First-principles data

We ran r²SCAN on an O atom (neighbours Ga at 1.86 Å (which has 4 O), Zn at 2.01 Å (4 O), Zn at 2.06 Å (4 O), In at 2.43 Å (4 O); 5.17 Å from the defect) at an O vacancy holding one H (charge 0; as H on metal; the missing O was bonded to 2 In and 2 Zn; nearest metals Zn at 1.7 Å, Zn at 1.8 Å, Ga at 2.7 Å, In at 2.7 Å and Ga at 3.3 Å) in a-InGaZnO<sub>4</sub> (cooling rate 270 K/ps) (remark: not checked against measurements; a learned potential made the glass; it may ionize in a larger cell; this form is never the stable one in HSE06) and found that its oxygen-17 isotropic hyperfine coupling (HFC) is -95.0 MHz, its smallest-magnitude principal value of the ¹⁷O hyperfine tensor is -84.0 MHz, its intermediate-magnitude principal component of the oxygen-17 hyperfine interaction is -84.0 MHz and its principal ¹⁷O hyperfine coupling constant of largest magnitude is -116 MHz.
We ran r²SCAN on vacancy-mediated migration of Au in Al<sub>3</sub>Ni<sub>2</sub> (P-3m1) (occupying the Ni lattice site, associated with a missing Ni atom) (remark: this method missed its lab check; the whole cell distorts, so it may depend on the cell's size; an upper bound) and found that its extrinsic diffusion activation energy (fixed vacancy concentration) is 2.79 eV.
We ran r2SCAN+rVV10 on polar orthorhombic ZrO<sub>2</sub> (No. 29) with Al on 12.5% of cation sites, filling adjacent cation planes perpendicular to the b axis one after another, and compensating vacancies on 3.12% of O sites (Zr<sub>28</sub>Al<sub>4</sub>O<sub>62</sub> cell at zero stress, coherent polarization reversal via the tetragonal structure) (remark: not checked against measurements; the polar phase is strongly distorted; the tetragonal structure is distorted; the reversed state isn't stable) and found that its barrier toward the tetragonal phase is 1.9 meV per formula unit.
When Ru(hfac)2(CO)2 adsorbed on Ru(0001) precovered with 15.7 Zn per nm² (1.59 nm² cell, hfac: hexafluoroacetylacetonate) is calculated with RPBE//rev-vdW-DF2 (remark: the same calculation in rev-vdW-DF2 missed its lab check on clean surfaces), the E<sub>ad</sub> (negative = bound) is 0.26 eV.
We ran PBEsol ΔSCF on r2SCAN+rVV10 geometries on an N atom (bonded to 2 C and As, and to Cu of the surface) of intact adsorbed As(NMe2)3 on adsorbate-free Cu(111) (θ = 1.14 nm⁻²) (remark: its lab check passed, but had no case like this) and found that its BE(N 1s) relative to the Fermi edge with single-line experimental calibration is 399.06 eV.
We ran dielectric-dependent r2SCAN hybrid on r2SCAN geometries on Ga-site Cu at an a-type TED in GaN (P6<sub>3</sub>mc) (Burgers vector 1/3⟨11-20⟩, line along [0001], glide plane (1-100), core structure: 8 ring, one defect per 10.4 Å of line) (remark: the same calculation in r2SCAN missed its lab check in Si; the clean core has a lower form, which was corrected for) and found that its segregation energy to the dislocation for charge state -1, sign chosen so that positive means attraction is 1.45 eV.
We ran r²SCAN on diffusion of the pair of substitutional S and a vacancy on Si sites along the coincidence interface of Si-terminated NiSi2(111) with O-terminated α-quartz SiO2(0001) (7:4 surface unit cells, twist angle 19.1°, in-plane strain in SiO<sub>2</sub> of 2.4% and 2.4%) (remark: this method missed its lab check; an idealized interface; metastable, as the host can rebuild around the defect) and found that its segregation energy of the defect from the NiSi<sub>2</sub> lattice interior (negative = trapped at the boundary) is -1.24 eV.
We ran r2SCAN+rVV10 on S-doped monoclinic HfO<sub>2</sub> (P21/c) with S on 3.12% of anion sites (no applied stress or strain, modeled with a Hf<sub>32</sub>O<sub>62</sub>S<sub>2</sub> cell) and found that its theoretical density is 10.185 g/cc and its effective polar optical phonon frequency is 333 1/cm.
When a Na dopant on a Cu site adjacent to a Mg dopant on a Cu site in cuprite (Cu<sub>2</sub>O) (in the q = +1 charge state) is calculated with r²SCAN (remark: such values missed their lab check), the initial-state O 1s core-level shift (CLS) in binding energy vs. pristine bulk, mean over 2 atoms 1.7 Å from the defect centre is 0.20 eV, the initial-state O 1s core-level shift (CLS) in binding energy vs. pristine bulk, mean over 2 atoms 2.5 Å from the defect centre is -0.03 eV, the initial-state O 1s BE shift vs. pristine bulk (one atom at 4.1 Å from the defect center, lower-valued of 2 distinct environments there) is 0.32 eV and the O 1s BE shift vs. defect-free bulk in the initial-state approximation (single atom 4.1 Å from the defect centre, higher-valued of 2 environments at this distance) is 0.38 eV.
When a N dopant on an O site adjacent to a Hf dopant on a La site in hexagonal La<sub>2</sub>O<sub>3</sub> (P-3m1) (charge +1, spin 1/2, on the O site with 6 La at a mean 2.73 Å, about C1 symmetry, nucleus: La with 7 O at 2.35 to 2.85 Å, 4.83 Å from the atom with the most spin) is calculated with r2SCAN on HSE06 geometries (remark: this charge is never the stable one; the isotropic part lacks core polarization), the isotropic HFCC for lanthanum-139 is 12.0 MHz and the anisotropic ¹³⁹La hyperfine coupling constant b (A∥ = a + 2b) is 1.81 MHz.
When a loss peak (mostly the Si-H stretch of SiH bonded to Ge and two Si) in the infrared difference spectrum (after less before, reacting groups only, field normal to the surface, 20 cm-1 line width) of the step SiHCl3(g) → SiHCl2* + Cl* (at two bonded surface atoms (bare Ge and bare Ge)) on (110)-oriented silicon with hydrogen surface termination outside the reaction site (1.3 nm² supercell) is calculated with r2SCAN+rVV10 (remark: the product may have lower forms), the harmonic frequency ω is 2131 1/cm.
When the V_Al–Br complex in AlN<sub>2</sub>Ti (I4<sub>1</sub>/amd) is calculated with r2SCAN+rVV10 on rescaled r2SCAN geometries (remark: not checked against measurements; the small cell strains the interstitial, raising its energy; the lone vacancy reconstructs, with one Ti atom moved from its own site to a site of Al), the log10 of the vacancy concentration per host atom required to trap 50% of the Br at 100 °C is -30.8, the log10 of the vacancy concentration per host atom required to trap 50% of the Br at 400 °C is -17.0 and the log10 of the vacancy concentration per host atom required to trap 50% of the Br at 800 °C is -10.6.
When the short-circuited TiB<sub>2</sub>(0001)/Pca2_1-HfO<sub>2</sub>(001)/TiB<sub>2</sub>(0001) heterostructure with each electrode terminated by its Ti plane (monodomain ferroelectric 8 cation layers thick, AlB<sub>2</sub>-phase TiB<sub>2</sub> strained to be commensurate with it, sharp interfaces, zero of polarization at cubic fluorite) is calculated with RPBE on r2SCAN+rVV10 geometries (remark: the same calculation in r2SCAN+rVV10 missed its lab check; includes any change in the interface's bonding), the n-type SBH difference between polarization states (away from minus toward the electrode) is 0.38 eV.
When the aqueous reaction Si(NH<sub>2</sub>)<sub>3</sub>-NHSiF<sub>3</sub> + HF + H<sub>3</sub>O⁺ (Si–N cleavage, silicon nitride cluster model) (extra explicit H2O: 3, etchant: 1 mol/L, preassociated, mechanism: associative) is calculated with LC-ωPBE-D3(BJ)/SMD//B3LYP-D4 (remark: this method missed its lab check), the Gibbs free energy of association of the separated reactants into the reactant complex at 25 °C is -33.6 kJ mol⁻¹, the free energy of intermediate 1 (adduct) at 25 °C with respect to the separated reactants is -63.2 kJ mol⁻¹, the Gibbs free energy of the second intermediate (adduct) relative to the separated reactants at 25 °C is -108.0 kJ mol⁻¹, the TS3 free energy referenced to the free reactants (Si-O bond making, 25 °C) is -83.1 kJ mol⁻¹, the Gibbs energy of the third reaction intermediate (adduct) minus the summed Gibbs energies of the individual reactants at 25 °C is -99.6 kJ mol⁻¹ and the G<sub>rel</sub> of the 4th TS (4 hydrogen transfers, 25 °C, zero at separated reactants) is -93.1 kJ mol⁻¹.
We ran LDA on antipolar orthorhombic HfO<sub>2</sub> (Pbca) with 12.5 cat.% Gd, 6.25 cat.% Si and charge-compensating oxygen vacancies (3.12% of O sites) (zero stress, one Hf<sub>26</sub>Gd<sub>4</sub>Si<sub>2</sub>O<sub>62</sub> special quasirandom structure (SQS)) (remark: not checked against measurements; 4f levels left out) and found that its calculated band-gap energy (counting any defect levels) is 3.85 eV.
When the reaction of H<sub>3</sub>O⁺(aq) with the ZrO<sub>2</sub> model cluster Zr(OH)<sub>3</sub>-OZr(OH)<sub>3</sub> that hydrolyzes the Zr–O bond (microsolvated with 1 extra H2O, 1 mol·L⁻¹ etchant, hydrolysis mechanism) is calculated with LC-ωPBE-D3(BJ)/SMD//B3LYP-D4 (remark: this method missed its lab check; includes the metal's uptake of water; the metal may hold too few waters; with so few waters the separated reactants lie too high, so the etchant seems too reactive; forms with a further bridge, which can be much lower, were left out), the relative Gibbs free energy of the Zr–O cleavage TS at 25 °C (separated reactants = 0) is -22.4 kJ mol⁻¹ and the product-complex free energy at 25 °C, referenced to the free reactants is -26.0 kJ mol⁻¹.
When a Sc dopant on a Si site in 3C-CSi (3C polytype, charge 0, spin 1/2, about C3v symmetry, nucleus: Si with 4 C at 1.87 to 1.88 Å, 1.87 Å from the atom with the most spin, mean of 3 alike) is calculated with r2SCAN on HSE06 geometries (remark: the isotropic part lacks core polarization), the ²⁹Si Fermi contact term is 23.4 MHz and the ²⁹Si dipolar hyperfine coupling T (A∥ = a<sub>iso</sub> + 2T) is 1.03 MHz.
When an In atom (neighbours O at 2.03, 2.10 and 2.14 Å; nearest metal In at 3.08 Å; 2.28 Å from the defect) with the most spin in its sphere at an O vacancy holding one H (charge 0; as H on metal; the missing O was bonded to 3 In; nearest metals In at 1.8 Å, In at 2.3 Å, In at 2.3 Å, Zn at 3.1 Å and In at 3.5 Å) in amorphous InZnO_x (In/Zn = 2/1) is calculated with r²SCAN (remark: a learned potential made the glass; it may ionize in a larger cell; this form is never the stable one in HSE06), the s contribution to the local spin moment in the PAW sphere is 0.075 electrons, the p component of the local spin magnetization in the PAW sphere is 0.062 electrons and the local d spin magnetization in the PAW sphere is 0.005 electrons.
When an ordered monolayer of the thiol C6HF5S (R-SH → RS* + ½ H2, R = pentafluorophenyl) on bare W(110) substrate is calculated with optB88-vdW on rev-vdW-DF2 geometries (remark: this kind of calculation missed its lab check; at one density or more, a packing with broken molecules is lower, so the layer may not last), the surface coverage that minimizes the energy per molecule (out of 2.83, 3.54 and 4.04) is 2.83 molecules/nm².
We ran r2SCAN+rVV10 on tetragonal Hf<sub>0.5</sub>Zr<sub>0.5</sub>O<sub>2</sub>:Ba,W (P42/nmc, 6.25% Ba and 6.25% W relative to all cations) (zero stress, one Hf<sub>14</sub>Zr<sub>14</sub>Ba<sub>2</sub>W<sub>2</sub>O<sub>64</sub> special quasirandom structure (SQS)) (remark: the tetragonal cell is distorted, and is tetragonal only on average) and found that its effective coordination number (ECN) of Ba is 7.9, its mean interatomic distance from Ba to its bonded neighbors is 2.562 Å, its effective coordination number (ECN) of Hf is 6.4, its mean interatomic distance from Hf to its bonded neighbors is 2.125 Å, its effective coordination number (ECN) of Zr is 6.7 and its mean interatomic distance from Zr to its bonded neighbors is 2.159 Å.
When Mn diffusion along the coincidence interface of Cu(111) with Mo(110) (matched at 10:8 surface cells, rotated by 5.3°, Mo strained by 0.3% and -1.7%) is calculated with GGA-PBEsol (remark: the same calculation in r2SCAN missed its lab check; an idealized interface), the Q = E<sub>f</sub> + E<sub>m</sub> along [-101] (E<sub>f</sub> = 0 if no defect must form) is 1.89 eV, the Q = E<sub>f</sub> + E<sub>m</sub> along [1-21] (E<sub>f</sub> = 0 if no defect must form) is 1.89 eV, the activation energy in the easiest direction minus the bulk value is -0.14 eV and the lowest grain-boundary diffusion activation energy relative to bulk, including the segregation energy is -0.38 eV.
When SnO<sub>2</sub>:Te (P42/mnm, 4.17% of the Sn sublattice, [Te] = 1.1×10²¹ cm⁻³) (periodically doped with neutral impurities, r2SCAN cell parameters from before doping, excluding SOC) is calculated with TASK on r2SCAN geometries (remark: not checked against measurements; the conduction band edge is ill-defined), the ΔE<sub>C</sub> on doping, lowest sublevel of the split edge is -1.250 eV, the spectral weight (split conduction band edge, lowest level) is 41 %, the change in energy on doping of the second-lowest level arising from the conduction band edge splitting is 0.608 eV and the spectral weight of the second-lowest CBM-derived level is 57 %.
We ran LAK on r2SCAN geometries on an O atom (bonded to 2 In, 1 Ga and 1 Zn at 1.87 to 2.38 Å) in amorphous In-Ga-Zn oxide (In:Ga:Zn = 2:1:2) (defect-free, quenched sample 5) (remark: such values missed their lab check; a learned potential made the glass) and found that its NQCC C_Q for ¹⁷O is 3.40 MHz.
We ran r2SCAN with half a core hole on an O atom (neighbours Ga at 1.84 Å (which has 4 O), Ga at 1.88 Å (4 O), In at 2.15 Å (6 O)) in amorphous multicomponent oxide with In, Ga and Zn cations in a mole ratio of 1:4:1 (non-defective cell, melt-quench realization 8, spectrum broadened by 1 eV, photon energies calibrated using the experimental ZnO peak) (remark: not checked against measurements; a learned potential made the glass) and found that its maximum cross-section σ<sub>max</sub> of the 1st of 2 O K-edge absorption peaks is 0.98 Mb and its O K-edge XANES peak height (absolute cross section, 2nd of 2 peaks) is 1.13 Mb.